First-principles data

crystal & space group & case & theory & result \\
\hline
Ge5 Si5 Sn2 & No. 156 & neutral missing Ge atom (site 5 of 5), 36 atoms per supercell, pure elements as reference & GGA-PBE & defect formation energy 3.00 eV \\
Co1 Fe1 Ni2(110) surface & No. 99 & film 6.9 angstroms in thickness & DFT-LDA & work function 4.59 eV \\
InGaTe5 & I-4 & (100) surface, 11.9 Å film & RPBE & calculated smallest direct gap 1.060 eV \\
Hf1 N3 Ti1 Zr1 & No. 44 & - & PET-MAD-S 1.6 (machine-learned potential) & energy of formation -1.94 eV per atom \\